DFT results

- AlTa6C3S6 (C2/m): r2SCAN plasma energy 3.77 eV, v$_F$,rms 5.83 ×10⁵ m/s, bulk resistivity × electron mean free path 21.9 ×10⁻¹⁶ Ω m², minimum plasma frequency 1.88 eV, maximum plasma frequency 4.56 eV, product of bulk resistivity and mean free path (ρ$_{0λ}$) along the optimal axis 15.2 ×10⁻¹⁶ Ω m²
- orthorhombic Rb$_2$Hg$_3$Se$_4$ (Ibam, #72): r²SCAN+rVV10 mean Rb Bader volume 28.5 Å3, mean Hg Bader volume 26.2 Å3, mean Se Bader volume 34.2 Å3
- tetragonal Cs$_2$CaCl$_4$ (I4/mmm, #139): HSE06 calculated bandgap energy 6.52 eV
- tetragonal K$_4$SiS$_4$ (P4$_2$/nmc, #137): r²SCAN+rVV10 E(VB) − E(VB−1) 0.00 eV
- orthorhombic Y$_3$RhPd$_2$In$_2$Sn (Amm2, #38): r2SCAN density of states at the Fermi level 0.71 per eV per atom
- triclinic Au$_2$SeBr$_3$ (P$\bar{1}$, #2): HSE06 calculated lowest direct bandgap 0.87 eV, calculated energy gap including spin-orbit interaction 0.76 eV, calculated spin-orbit-corrected direct band-gap energy 0.85 eV
- C3H6N10O2 (Pc): r²SCAN+rVV10 convex hull distance ΔE$_{hull}$ 379 meV/atom, energy of cohesion 4.34 eV per atom, mass density 1.72 g/cc
- monoclinic K$_3$IBr$_6$ (P2$_1$/c, #14): r²SCAN+rVV10 calculated bandgap energy 1.88 eV
- monoclinic YIn$_2$GeTe$_4$ (P2/m, #10): r²SCAN+rVV10 compression modulus 43 GPa
- tetragonal Hg$_2$Cd$_2$ZnTe$_5$ (I$\bar{4}$m2, #119): r²SCAN+rVV10 shifted to the HSE06 gap calculated blueshift of the absorption onset from the bandgap 0.06 eV, photon energy hν at the 10 per micron onset of direct absorption 1.92 eV, α at 589 nm (direct transitions only) 14 per μm, ideal solar cell efficiency η (thickness L = 0.5 μm, direct absorption) 27.0 %
- Dy2O2S (P-3m1): r2SCAN electron mass m* in the basal (ab) plane 0.61 mₑ, electron effective mass along [001] 0.82 mₑ
- triclinic Au$_6$GaGe (P$\bar{1}$, #2): r2SCAN ρ × λ (worst axis) 15.9 ×10⁻¹⁶ Ω m²
- Nb3Mo5 (Imm2): r2SCAN reflectance at 450 nm 59 %, reflectance at 550 nm 61 %, reflectance at 633 nm 62 %, reflectance at 650 nm 62 %
- Zr2MoPd (P4/mmm): r2SCAN average volume per atom 18.5 Å³ per atom
- tetragonal BaAg$_2$SiO$_4$ (I$\bar{4}$2m, #121): r2SCAN electron mass m* in the basal (ab) plane 0.34 mₑ, electron effective mass along [001] 0.44 mₑ
- Pd2CuGe4 (R-3m): r2SCAN average volume per atom 17.0 Å³ per atom